DFT results

Compound, Case, Functional, Remark, Height of In above the clean surface's top atoms [Å], Displacement of In from the lattice site [Å], Distance from In to the nearest Ni [Å], Distance from In to the nearest Si [Å], Bader charge of In [e], Largest displacement of a host atom [Å]
one indium atom incorporated on the silicon sublattice of NiSi at 1.6 Å below the Ni/Si-terminated (010) face, axis convention b < a < c, rev-vdW-DF2, "metastable, as a structure with a displaced host atom lies lower", -1.49, 0.22, 2.49, 2.74, 0.51, 0.43